First-principles data

compound & system & functional & Ge–F bond length [Å] & r(Ge-oxo) [Å] \\
\hline
[GeOF2]²⁻ anion in water & trigonal pyramidal, singlet & B3LYP-D4/C-PCM with no outer waters & 1.970 & 1.763 \\